Simulation summary

We ran RPBE//r2SCAN+rVV10 on the reaction MoO2Cl2 → MoO2Cl* + Cl* on clean Ru(10-10) (0.92 nm² surface unit cell) (remark: not checked against measurements; its electronic state is in doubt; r2SCAN+rVV10's magnetism here may be an artefact; the path is probably at a poor site) and found that its reaction energy with the products still adsorbed, referenced to the separated reactants is -2.19 eV.

We ran PBE0-D3(BJ) on the gas-phase reaction Te(SH)2 → Te(SH) + SH and found that its Te-L bond length in the reactant (L = leaving ligand, bound through S) is 2.376 Å, its total Wiberg-Mayer bond order to the leaving ligand is 0.99, its k_rel (relaxed force constant) of the bond undergoing dissociation is 198 N/m, its net Bader charge on the leaving group in the reactant is -0.28 e and its electronic dissociation energy to frozen fragments is 238 kJ mol⁻¹.

When thermal ALD of NiAl on Al/Ni-terminated NiAl(110) from Ni(EtCp)2, then AlI3, then H2 (doses: 10 Pa for 2 s then 100 Pa for 10 s then 100 Pa for 10 s, with 5 s purges) is calculated with a mean-field microkinetic model on r2SCAN+rVV10//rev-vdW-DF2 (worse than guessing on published processes) (remark: this model missed its lab check; growth from the precursor alone may be false; the model has no sink for the precursor's carbon, so any that stays limits growth; no sign that the precursor is stable), the ALD process window, max. temperature (50–400 °C scanned) is 400 °C.

When an O atom (bonded to 3 Ga at 1.84 to 1.91 Å) in a-InGaZnO (In:Ga:Zn = 1:4:1) (melt-quench model no. 2, without defects) is calculated with HSE06 on r2SCAN geometries (remark: such values missed their lab check; a learned potential made the glass), the ¹⁷O QCC (C_Q) is 5.81 MHz.

We ran DD-r2SCAN on a native Si interstitial in 4H-carborundum (P63mc) (lowest-energy configuration for each charge state) (remark: not checked against measurements) and found that its ε(0/2-) − Ev is 3.29 eV, its shift per unit pressure of the (0/-2) defect level measured from the valence band edge, ET − EV is 19 meV/GPa and its pressure dependence of the (0/-2) level depth below EC, d(EC − ET)/dP is -16 meV/GPa.

We ran harmonic transition-state theory on rev-vdW-DF2 on Si2(a) → 2 Si(a) over Mo(321) (remark: this method missed its lab check on barriers) and found that its log10(k_rev/s⁻¹) at 300 °C, per site at unit coverages is 8.3.

We ran r2SCAN+rVV10 on MoCl5 adsorbed on a full inhibitor layer of butylphosphonic acid (bound by BuPO3H2 → PC4H10O3* + ½ H2; 5.4 per nm²), less one molecule per cell, on clean W(110) (1.48 nm² surface unit cell) (remark: not checked against measurements; the adsorbed precursor is ionized, so this holds only at about one per cell; the reference layer relaxed to a lower form) and found that its E_ads of the molecule (negative = bound) is -2.66 eV.

When the germanium–barium neutral-atom pair in isolation (different orbitals for different spins, lowest state found) is calculated with scalar-relativistic MP2 (remark: unlike r2SCAN's), the N↑ − N↓ at 0.45 Å separation is 2, the N↑ − N↓ at 2.4 Å separation is 0.00 and the N↑ − N↓ at 2.6 Å separation is 4.

We ran CCSD(T)//ωB97X-D3(BJ) on the fragmentation of ReI into rhenium and iodine atoms in the vapor phase (remark: not checked against measurements; includes a large, rough spin-orbit shift; a ground state's spin is unsure) and found that its BDE(0 K) is 1.89 eV.

We ran r2SCAN-D4/SMD//B3LYP-D4 on attack by H2O2, with retention of its O–O bond, that ruptures the Ge–O bond of a GeCl2(OH)-OGeH3 cluster representing GeO2 in aqueous medium (3 extra explicit H2O, [etchant] = 1 M, associative pathway) (remark: this method missed its lab check) and found that its free energy of the pre-reaction complex with respect to the isolated reactants at 25 °C is 15.0 kJ mol⁻¹, its Gibbs energy change from the separated reactants to the first intermediate (adduct) at 25 °C is 24.2 kJ mol⁻¹, its ΔG(separated reactants → adduct Int2) at 25 °C is 26.7 kJ mol⁻¹, its Gibbs free energy of TS3 (Ge-O bond cleavage) relative to the separated reactants at 25 °C is 48.7 kJ mol⁻¹ and its G(product complex) − G(separated reactants) at 25 °C is 24.1 kJ mol⁻¹.

We ran r2SCAN meta-GGA on Er replacing La in A-lanthanum sesquioxide (remark: may be far off, from a poor partition) and found that its Q_Bader(Er), q = +2 is 2.15 e, its Q_Bader(Er), q = 0 is 2.15 e and its Q_Bader(Er), q = -1 is 2.14 e.

We ran B2GP-PLYP-D3(BJ)//ωB97X-D3(BJ) on the dissociative (e,2e) reaction of gas-phase InCl(OH) leading to neutral In(OH) and the Cl⁺ ion (remark: not checked against measurements) and found that its reaction threshold energy from thermochemistry at 0 K is 14.79 eV.

When rutile TiO2 with 7 Sn for Ti in 8 formula units (one quasi-random cell, stress-free, space group Immm, the ideal rutile cell's axes a ≤ b) is calculated with DFT-LDA (remark: the same calculation in PBEsol on the r2SCAN+rVV10 structure missed its lab check), the a-axis high-frequency permittivity ε∞ is 4.62, the ε∞ (E ∥ b) is 4.62 and the optical permittivity ε∞ along c is 5.13.

When the aqueous Si-Si bond oxidation reaction SiH(OH)2-SiH3 + H2O2 (cluster model of silicon) (multistep oxidation in 1 M etchant with 3 extra explicit solvent waters) is calculated with ωB97M-V/SMD//B3LYP-D4 (remark: this method missed its lab check), the free energy of the pre-reaction complex with respect to the isolated reactants at 25 °C is 19.0 kJ mol⁻¹, the relative Gibbs free energy of TS1 (Si-O bond forming and 3 H transfers, 25 °C, separated reactants set to zero) is 75.6 kJ mol⁻¹, the G(adduct intermediate) − G(separated reactants) at 25 °C is 41.5 kJ mol⁻¹, the TS2 free energy at 25 °C referenced to infinitely separated reactants (Si-O bond making, Si-Si and O-O bond breaking, 2 H transfers) is 98.7 kJ mol⁻¹ and the G(product complex) − G(separated reactants) at 25 °C is -537.3 kJ mol⁻¹.

We ran r2SCAN+rVV10//rev-vdW-DF2 on the reaction Ru(EtCp)2(g) + SiH4(g) → RuSi(s) + 2 cyclo[C(CHCH3)CHCHCHCH](g) + 3 H2(g) (remark: this method missed its lab check, putting depositions too far uphill) and found that its reaction energy (electronic) is 1.33 eV, its Gibbs free energy of reaction at 200 °C and 1 bar partial pressure of each gas is -1.12 eV, its Gibbs free energy of reaction at 300 °C and 1 bar partial pressure of each gas is -1.56 eV and its Gibbs free energy of reaction at 400 °C and 1 bar partial pressure of each gas is -2.00 eV.

We ran r2SCAN with HSE06 band edges on a Pt interstitial in monoclinic zirconium(IV) oxide (P21/c) (dopant-favourable growth limit, μ_Pt − μ_Pt(elemental) = 0 eV) (remark: a lower state may be missing; not checked against measurements) and found that its defect formation energy ΔHD,q (q = +2, EF = EV) is -1.67 eV, its defect formation energy ΔHD,q (q = +1, EF = EV) is 2.14 eV, its defect formation energy ΔHD,q (q = 0, EF = EV) is 4.88 eV and its E_form (EF at midgap) is 3.54 eV.